Computed values

- cubic Al₈SbAs₇ (F4̄3m), point defect N_As, ordered alloy, 24g Wyckoff site, 4-fold Al coordination, average bond length 2.47 Å: DFT-r2SCAN net atomic charge of N from Bader analysis, defect charge state 0 -2.45 e
- zinc-blende cadmium(II) telluride (F4̄3m), point defect N_Te: r2SCAN+rVV10 net atomic charge of N from Bader analysis, defect charge state -1 -1.32 e